compound & symmetry & system & functional & remark & result \\
\hline
reaction SiF₃N(CH₃)₂(a) → SiF₂N(CH₃)₂(a) + F(a) on PtSi(011), Si termination, b < a < c axis convention & - & - & rev-vdW-DF2 & - & Si-F distance in the transition state (breaking bond) 1.67 Å; magnitude of the transition state's imaginary frequency (rigid slab) 62 cm-1; net Bader charge on the adsorbate in the transition state -0.41 e; zero-point correction to the forward barrier -0.03 eV \\
unsupported (111) nanosheet comprising 6 cationic layers of m-Hf₀.₅Zr₀.₅O₂ (P21/c) & - & bare, with alternating planes of hafnium and zirconium & LDA on r2SCAN+rVV10 geometries & not checked against measurements & surface energy (mean of both faces) 1.58 J/m2; energy relative to the bulk monoclinic (P21/c) phase 403.0 meV per cation; magnitude of the difference between its faces' vacuum levels 0.02 eV \\
low-density a-InGaZnO₄ (ρ = 4.75 g/cm³) & - & O atom (neighbours Zn at 1.95 Å (which has 4 O), Zn at 2.00 Å (4 O), Zn at 2.05 Å (4 O), In at 2.06 Å (6 O)), pristine, quenched model 3, 1 eV broadening, energies calibrated against the measured ZnO peak & r2SCAN with half a core hole & such values missed their lab check; a learned potential made the glass & onset of the O K-edge absorption (where the cross-section reaches 0.25 Mb) 531.84 eV; centroid of the O K-edge absorption (over 528 to 548 eV) 539.12 eV; peak energy of the O K-edge absorption (1st of 5 peaks) 534.0 eV; peak energy of the O K-edge absorption (2nd of 5 peaks) 537.4 eV; peak energy of the O K-edge absorption (3rd of 5 peaks) 540.1 eV; peak energy of the O K-edge absorption (4th of 5 peaks) 543.0 eV \\
P substituting for one Si atom at a depth of 0.4 Å in Si-terminated TaSi₂(101̄2) & - & - & r2SCAN+rVV10 on rescaled rev-vdW-DF2 geometries & the same calculation in rev-vdW-DF2 missed its lab check on pure metals & substitution energy (P taken from gaseous PH3 minus 3/2 H2, Si returned to solid Si) -1.02 eV; segregation energy (from the like site 4.2 Å deep, negative if this site is favored) -0.77 eV \\
IrAl & Pm-3m & N migration by the interstitial mechanism, under 1 bar of N2, as if the solution stayed dilute and no compound formed & r2SCAN + harmonic transition-state theory & not checked against measurements; the real crystal is probably full of vacancies, unlike this ideal one & log10 of the permeability in atoms/(m s) (100 °C) -34.5; log10 of the permeability in atoms/(m s) (400 °C) -10.9; log10 of the permeability in atoms/(m s) (800 °C) 0.1 \\
a-Al₂O₃ with a surface OH coverage of 7.2 per nm² & - & reaction O-[C2H5]* + MoO2Cl2 → O-MoO2Cl* + [C2H5]Cl at a full inhibitor layer of iodoethane (bound by EtI + H* → C2H5* + HI; 4.5 per nm²), 1.11 nm² supercell & r2SCAN+rVV10 & not checked against measurements; one patch of a glass that a learned potential made; the slab has a lower form & reaction energy (from the separated reactants to the adsorbed products) -1.03 eV; reaction energy (from the separated reactants to the separated products) -1.11 eV \\
pristine W(110) & - & tricarbonyl(cycloheptatriene)molybdenum adsorbed on a full inhibitor layer of (dimethylamino)trimethylsilane (bound by SiMe3(NMe2) → SiC5H14N* + ½ H2; 2.0 per nm²), less one molecule per cell,, 1.48 nm² supercell & r2SCAN+rVV10 & not checked against measurements; the adsorbed molecule has taken so much charge that it has all but reacted & molecular adsorption energy (negative if bound) -5.90 eV \\
the first transition state in the aqueous cleavage of the Si-N bond of Si(NH2)2F-NHSiH3 (a cluster model of silicon nitride) by H3PO4 & - & 1 further explicit water, etchant at 1 mol/L, associative path; at this point: Si-O forms & ωB97M-V/SMD//B3LYP-D4 & - & Si-N Wiberg bond order (bond to the leaving group) 0.85; intrinsic atomic orbital charge on the central Si 1.89 e; intrinsic atomic orbital charge on the leaving N -1.20 e; Si-O Wiberg bond order (forming bond) 0.07 \\
intermediate in the aqueous cleavage of the Si-N bond of Si(NHSiH3)2(OH)-NHSiH3 (a cluster model of silicon nitride) by two HF & - & 3 further explicit waters, etchant at 1 mol/L, its parts already together, associative path; at this point: adduct & ωB97M-V/SMD//B3LYP-D4 & - & Si-N Wiberg bond order (bond to the leaving group) 0.38; intrinsic atomic orbital charge on the central Si 1.79 e; intrinsic atomic orbital charge on the leaving N -0.94 e; Si-F Wiberg bond order (new bond) 0.47 \\
amorphous In-Ga-Zn oxide (In:Ga:Zn = 1:2:1) & - & O atom (bonded to 2 In and 1 Ga; 3.66 Å from the defect) at interstitial H (charge -1; as H on metal; nearest metals Zn at 1.7 Å, Ga at 1.9 Å, Zn at 2.6 Å, Ga at 2.9 Å and In at 3.0 Å) & DFT (r2SCAN) & not checked against measurements; a learned potential made the glass; usually not the lowest form at this charge; includes a lasting rearrangement of the glass; without the cell's charged background, about 0.2 eV higher per unit of positive charge; with the core hole its sign may differ & initial-state O 1s binding-energy shift (relative to its element's mean in the defect-free film) -0.20 eV; initial-state O 1s binding-energy shift (relative to the same atom without the defect) 0.12 eV \\
aqueous half-reaction [Ru(C4H4O6)(H2O)4]⁺ + e⁻ ⇌ [Ru(C4H4O6)(H2O)3] + H2O & - & ligand, in any protonation state: L-tartrate & ωB97M-V/C-PCM//B3LYP-D4 with no outer waters and a literature proton hydration energy & the same calculation in ωB97M-V/SMD missed its lab check & standard reduction potential vs SHE 0.52 V \\
α-cristobalite SiO2(101) with 4.9 NH2 per nm² & - & reaction NH2* + aniline → NHPh* + NH3 (surface group's replacement), 1.63 nm² cell & RPBE//r2SCAN+rVV10 & not checked against measurements; the surface is metastable, as it has a lower form & activation barrier (from the adsorbed state) 1.69 eV; transition-state energy (relative to the separated reactants) 1.76 eV; reverse barrier (from the adsorbed products) 1.65 eV; overall barrier (largest rise from any state to a later one, desorption included) 1.76 eV \\
SiHCl(ads) → SiH(ads) + Cl(ads) on HfSi(210) (Si termination, b < c < a setting) & - & - & optB88-vdW//rev-vdW-DF2 & not checked against measurements & reaction energy (each species adsorbed separately) -0.21 eV \\
indium zinc oxide (amorphous, 1 In per 1 Zn) & - & In atom (bonded to 6 O; 3.50 Å from the defect) at an O vacancy (charge +2; the missing O was bonded to 3 In and 1 Zn; nearest metals In at 2.1 Å, Zn at 2.5 Å, In at 2.6 Å, In at 2.6 Å and In at 3.5 Å) & LAK on r2SCAN geometries & such values missed their lab check, which had only other elements; a learned potential made the glass; includes a lasting rearrangement of the glass & quadrupole coupling C_Q of ¹¹⁵In -210 MHz \\
anatase-phase TiO₂ in which 4 Ga and 4 Ta replace Ti atoms in a cell of 8 formula units & - & most stable ordering identified (P2/c), optimized at zero stress & r2SCAN+rVV10 & not checked against measurements & effective coordination number of Ta 5.9; largest displacement of Ta from its ideal site 0.06 Å; largest displacement of O from its ideal site 0.05 Å \\
gas-phase reaction Sc(Me-amd)Cp2 → Sc(CH3NC(CH2)NCH3)Cp + CpH & - & Me-amd: N,N'-dimethylacetamidinate & r2SCAN+rVV10//PBE0-D3(BJ) & not checked against measurements & reaction enthalpy at 298 K 303.4 kJ/mol \\
free-standing (110) film of 3 cation layers cut from zinc blende (F-43m) AlN & - & clean slab, indexed to a 4.4 × 4.4 × 4.4 Å bulk cell & r2SCAN+rVV10 & not checked against measurements & mean bond length in cation layer 1 (counted from the surface, mean of both faces) 1.810 Å; mean bond length in cation layer 2 (counted from the surface, mean of both faces) 1.890 Å \\
gas-phase dissociative ionization e⁻ + BCl3(NHMe2) → BCl3 + HNMe2⁺ + 2 e⁻ & - & - & B2GP-PLYP-D3(BJ)//ωB97X-D3(BJ) & not checked against measurements & thermochemical threshold energy at 0 K 9.54 eV \\
gaseous Ta(O)H & - & name: hydridooxotantalum & binary-encounter-Bethe (BEB) theory on Hartree-Fock orbitals with an ωB97M-V threshold & not checked against measurements; Hartree-Fock's electronic state may differ from DFT's; a ground state's spin is unsure & total electron-impact ionization cross section at 8 eV 0.0227 Å²; total electron-impact ionization cross section at 10 eV 0.358 Å²; total electron-impact ionization cross section at 12 eV 0.772 Å²; total electron-impact ionization cross section at 15 eV 1.79 Å²; total electron-impact ionization cross section at 20 eV 3.47 Å²; total electron-impact ionization cross section at 30 eV 5.39 Å² \\
clean (2 × 1) Si(001) surface & - & band of the Si-H stretch of SiH2 bonded to two Si (2 modes per cell) at the reacting site after the step Si2H6(g) → Si2H5* + H* (at the two atoms of one dimer (bare Si and bare Si)), cell area 2.4 nm² & rev-vdW-DF2 & not checked against measurements; the product may have lower forms & infrared intensity (per cell, field normal to the surface) 12 km/mol \\
CH₃OH on O-precovered Ru(0001) (11.8 O/nm²) & - & surface cell area 1.02 nm² & optB88-vdW//rev-vdW-DF2 & the same calculation in rev-vdW-DF2 missed its lab check on clean surfaces & adsorption energy (negative if bound) -0.81 eV; change in adsorption energy from the clean surface (positive if weaker) -0.03 eV \\
Si in place of Hf at the head-to-tail 90° domain wall on (011) in polar orthorhombic (Pca21) Hf0.5Zr0.5O2 & - & a twin that exchanges b and c, by the operation (a,c,b), cations ordered in planes that alternate along a, charge 0, defect at (0, 0, 0) of the non-polar parent's cell, one defect per 75 Å² of wall, wall moving with oxygen staying in its cation tetrahedron & r2SCAN+rVV10 & not checked against measurements & barrier for the same area of wall without the defect 0.067 eV \\
Pt₇Li & Fm3̄m, cubic & geometry optimized at the r²SCAN level & LAK & - & mean Fermi velocity 5.40 ×10⁵ m/s \\
parallel-plate capacitor of wurtzite-type Al₀.₆₇Sc₀.₃₃N(0001) with both Pt(111) plates grounded & - & 8 cation planes thick, ordered alloy with zigzag chains of the rarer cation, fcc Pt strained to fit the film, abrupt single-domain model, with Si in place of all the outermost cations at its top interface, polarized away from the top interface, at the interface that the polarization points away from & r2SCAN+rVV10 & not checked against measurements; the film reconstructed here & distance from the film's outermost cations to the electrode's first plane 2.54 Å; buckling of the electrode's first plane 0.26 Å; Bader charge of the nearer half of the electrode -2.54 e/nm²; mean Bader charge of the film's outermost N -2.10 e; greatest height of the film's N beyond its outermost cations 0.30 Å \\
bare Co(0001) surface & - & S atom (bonded to H and C, and to 2 Co of the surface) of intact adsorbed EtSH, coverage = 1.19/nm2 & r2SCAN ΔSCF on r2SCAN+rVV10 geometries & its lab check passed, but had no case like this; at best metastable, as a reacted form is lower & core-level S 2p3/2 binding energy (from the Fermi level, calibrated to one measured line) 163.87 eV \\
TiN(100) (clean surface) & - & reaction benzaldehyde → C7H6O* (in which its C bonds to the surface's N), surface cell area 1.16 nm², p = 10 Pa & transition-state theory on optB88-vdW//r2SCAN+rVV10 & r2SCAN+rVV10 missed its lab check on sticking probabilities & log10 of the rate constant of the reaction from the adsorbed state in s⁻¹ (250 °C) 3.7 \\
EtI adsorbed on Si0.5Ge0.5(100)-(2×1), with one H on each dimer atom & - & coverage 0.82 × 10¹⁴ cm⁻², molecular state & RPBE-D3//r2SCAN+rVV10 & not checked against measurements; one random arrangement of the alloy & adsorption energy (negative if bound) -0.34 eV \\
gas-phase dissociative ionization e⁻ + SnH(OMe)2 → Sn(OMe)2 + H⁺ + 2 e⁻ & - & - & PBE0-D3(BJ)//ωB97X-D3(BJ) & not checked against measurements & thermochemical threshold energy at 0 K 14.56 eV \\
gaseous TeHMe & - & name: hydrido(methyl)tellurium & ωB97X-D3(BJ) & - & zero-point energy 1.183 eV; lowest harmonic wavenumber 162 cm-1; highest harmonic wavenumber 3207 cm-1 \\
chlorine impurity at the CSL Σ9 (114)[11̄0] symmetric tilt boundary in fcc rhodium & - & areal solute density 1/1.23 nm⁻² & DFT (r2SCAN) & not checked against measurements; the host has moments that may be an artifact; the fracture surfaces are metastable & free-surface segregation energy from a substitutional site in bulk Rh (negative if bound) (solute at its most stable site on either fracture surface) -5.35 eV \\
β-Si₃N₄(0001) surface terminated with 6.0 NH₂ and 6.0 NH per nm² & - & band of the bend of NH bonded to two Si (mixed with the antisymmetric Si-N stretch of NH bonded to two Si; the higher in wavenumber of 2 such; one mode per cell) at the reacting site after the step N-H* + MoCl5 → N-MoCl4* + HCl, cell area 1.5 nm² & rev-vdW-DF2 & such values missed their lab check in r2SCAN+rVV10; the product may have lower forms & harmonic wavenumber 1147 cm-1 \\
the reaction Al(N(CH3)2)(Me-amd)* → Al(Me-amd)* + N(CH3)2* on Al/Sc-terminated Al3Sc(111) & - & Me-amd: N,N'-dimethylacetamidinate & RPBE//rev-vdW-DF2 & - & activation barrier from the adsorbed reactant 1.14 eV \\